- B20Hf8Mo4ScSn3 (0001) (space group P-3m1): the study of adsorption in HSE06+D4 (starting from r2SCAN's structures) adsorption energy of H by HSE06+D4 0.44 eV, adsorption energy of H less that of CO by HSE06+D4 1.37 eV
- GeSe4Sn3 (space group Pmc2_1), spin polarization neglected: r2SCAN+rVV10 formation energy -0.41 eV/atom
- In3K2RbRh9Sn8 (space group P-6m2): r2SCAN+rVV10 magnetic moment 0.00 μB/atom
- Hf5O13Y2 (space group P1): HSE06 calculated least direct gap 6.14 eV, calculated band gap with spin-orbit coupling 6.09 eV